Calculated properties

With GGA-PBEsol, we obtain for a sheet of BiSb₃Se₃Te₃ (in-plane uniaxial ε = +2%, ⊥ shortest lattice translation) (remark: doubtful) an ionization energy of 5.52 eV.
Calculations on a sheet of ordered W₀.₅Mo₀.₅Te₂ with RPBE yield an ionization energy of 4.67 eV.
With r²SCAN, we obtain for a sheet of ordered W₀.₅Mo₀.₅S₁.₂₅Se₀.₇₅ (in-plane uniaxial ε = +2.4%, ⊥ shortest lattice translation) (remark: doubtful) an ionization energy of 5.45 eV.
With DFT-LDA, we obtain for a sheet of zirconium titanium tin selenide ZrTiSnSe₆ (remark: doubtful) an ionization energy of 5.63 eV.
Calculations on a sheet of WSeTe (biaxially strained in plane by -0.5%) with HSE (remark: doubtful) yield an ionization energy of 5.62 eV.
Calculations on a sheet of cadmium chloride CdCl₂ (+3% in-plane uniaxial strain perpendicular to the shortest lattice vector, other dimensions fixed) with GGA-PBEsol yield an ionization energy of 7.91 eV.
With GGA-PBE, we obtain for a sheet of ordered W₀.₅Mo₀.₅S₂ an ionization energy of 5.83 eV.
With GGA-PBE, we obtain for a sheet of ordered Sn₀.₅Ge₀.₅Se (biaxially strained in plane by +1.2%) (remark: doubtful: the k-points may have missed a band edge, or a crossing of bands) an ionization energy of 4.93 eV.